When thermal ALD of Mo on Mo(111) from Mo(PhEt)2, then O2, then H2 (doses: 10 Pa for 2 s then 100 Pa for 10 s then 100 Pa for 10 s, with 5 s purges, PhEt: ethylbenzene) is calculated with a mean-field microkinetic model on RPBE//rev-vdW-DF2 (worse than guessing on published processes) (remark: this model missed its lab check; the precursor already loosens a ligand as it lands; the model has no sink for the precursor's carbon, so any that stays limits growth; saturation is unsure, as dense layers rebuild the surface; etching, with solid Mo4O11 favoured; that may be false, as this functional puts deposition too far uphill; etching may be this functional's error), the net Mo GPC at 400 °C is -6.4 atoms/nm².
We ran a mean-field microkinetic model on RPBE//rev-vdW-DF2 (worse than guessing on published processes) on thermal ALD of MoSi2 on Si-terminated hexagonal MoSi2(10-11) from MoCl4, then Si2Cl6, then H2 (doses: 10 Pa for 2 s then 100 Pa for 10 s then 100 Pa for 10 s, with 5 s purges) (remark: this model missed its lab check; some by-products' volatility is assumed; saturation is unsure, as dense layers rebuild the surface; self-limited growth, off the film's composition) and found that its net Mo GPC at 400 °C is 0.54 atoms/nm² and its net Si GPC at 400 °C is 0.00 atoms/nm².
We ran a mean-field microkinetic model on r2SCAN+rVV10//rev-vdW-DF2 (worse than guessing on published processes) on thermal-mode ALD of Mo5Si3, step 1 MoO2Br2, step 2 SiH4, step 3 H2, on the Si-terminated Mo5Si3(110) growth surface (doses: 10 Pa for 2 s then 100 Pa for 10 s then 100 Pa for 10 s, with 5 s purges) (remark: this model missed its lab check; some by-products' volatility is assumed; saturation is unsure, as dense layers rebuild the surface; no growth of Mo5Si3, with solid SiO2 favoured; that may be false, as this functional puts deposition too far uphill) and found that its net Mo GPC at 100 °C is 0.00 atoms/nm², its net Si GPC at 100 °C is 0.00 atoms/nm², its net Mo GPC at 200 °C is 0.00 atoms/nm², its net Si GPC at 200 °C is 0.00 atoms/nm², its net Mo GPC at 300 °C is 0.00 atoms/nm² and its net Si GPC at 300 °C is 0.00 atoms/nm².
We ran a mean-field microkinetic model on RPBE//rev-vdW-DF2 (worse than guessing on published processes) on thermal ALD of Mo2N on Mo/N-terminated β-Mo2N(001) from Mo(N(CH3)2)4, then NH3 (doses: 10 Pa for 2 s then 100 Pa for 10 s, with 5 s purges) (remark: this model missed its lab check; the model lacks some of a nitride's states, so a lack of growth may be false; the model has no sink for the precursor's carbon, so any that stays limits growth; saturation is unsure, as dense layers rebuild the surface; no growth of Mo2N; that may be false, as this functional puts deposition too far uphill) and found that its net Mo GPC at 100 °C is 0.00 atoms/nm², its net N GPC at 100 °C is 0.00 atoms/nm², its net Mo GPC at 200 °C is 0.00 atoms/nm², its net N GPC at 200 °C is 0.00 atoms/nm², its net Mo GPC at 300 °C is 0.00 atoms/nm² and its net N GPC at 300 °C is 0.017 atoms/nm².
When thermal ALD of Mo3Si on Si-terminated Mo3Si(110) using Mo(N(CH3)2)4 followed by SiH3CH3 (doses: 10 Pa for 2 s then 100 Pa for 10 s, with 5 s purges) is calculated with a mean-field microkinetic model on RPBE//rev-vdW-DF2 (worse than guessing on published processes) (remark: this model missed its lab check; growth from the precursor alone may be false; the model has no sink for the precursor's carbon, so any that stays limits growth; saturation is unsure, as dense layers rebuild the surface; no growth of Mo3Si, with solid C favoured; that may be false, as this functional puts deposition too far uphill), the net Mo GPC at 200 °C is 0.00 atoms/nm² and the net Si GPC at 200 °C is 0.00 atoms/nm².